DFT results

compound  symmetry  case  functional  remark  result
SiBr$_{2}$(ads) → SiBr(ads) + Br(ads) on tetragonal MoSi$_{2}$(110) (Mo/Si termination)  -  -  harmonic transition-state theory on r2SCAN+rVV10//rev-vdW-DF2  the same calculation in rev-vdW-DF2 missed its lab check on barriers  log10(k$_{1}$/s⁻¹), forward step, T = 200 °C 8.7; log10(k$_{1}$/s⁻¹), forward step, T = 300 °C 9.4; log10(k$_{1}$/s⁻¹), forward step, T = 400 °C 9.9; log10 of the reverse rate constant in s⁻¹ at 300 °C, per site at unit coverages 7.7; log10 of the reactive sticking coefficient at 300 °C 0.0
beta-silicon nitride  P6$_{3}$/m  hydrogen interstitial complexed with a germanium substitutional on silicon (H$_\text{i}$–Ge$_\text{Si}$), net spin 1 μB at charge 0 and 0 μB at charge -1  HSE06 + one-dimensional multiphonon theory  it has rearranged away from the named sites; one charge is never the lowest (negative U); such values missed their lab check badly, and real capture can be far faster  direct MPE electron capture cross section at room temperature (initial charge 0) 3.9e-24 cm²; direct MPE electron capture cross section at 450 K (initial charge 0) 4.7e-23 cm²; direct multiphonon electron capture coefficient at room temperature for the defect in charge state 0 5.5e-17 cm³/s; activation energy of the electron capture cross-section near 300 K, charge state 0 0.13 eV
zinc-blende SiGe  -  sulfur substitutional on silicon (S$_\text{Si}$), an ordered alloy, charge 0, Td symmetry, atom: the defect's S, with 4 Ge as neighbours  r2SCAN meta-GGA  the cell may be too small; may depend on the cell's size and k-points  Einstein frequency along the stiffest axis (all other atoms fixed) 182 1/cm; Einstein-oscillator wavenumber ν̃_E for one atom vibrating along its second-stiffest axis in an otherwise rigid lattice 182 1/cm; lowest principal Einstein frequency of the atom with the rest of the lattice held fixed 181 1/cm
interstitial O near the interface of Al2SiO5 on GaN(0001)  -  3.1 Å into the amorphous Al2SiO5 from interface 2, the N face, (000-1), of GaN against Al2SiO5, bonded to 1 Al + 1 O at charge +1, bonded to 1 Al + 1 Si at charge -2  HSE06 hybrid DFT  one site in one model; the defect moves or rebonds away from this site; this method missed its lab check  effective Hubbard correlation energy U of the defect at charge 0 1.83 eV